First-principles data

LDA gives magnesium titanate (MgTiO3) (I4/mcm) (cell parameters taken from MgHfO3) a theoretical electronic band gap of 1.98 eV. When unstrained MgTiO3 (geikielite, R-3) is measured, the band gap is 3.7 eV. rSCAN gives Nb2VN3 (P-6m2) (+3.6% biaxial strain in the (0001) plane, other dimensions held) a N(E) within ~0.4 eV of E_F of 0.215 states/eV per atom.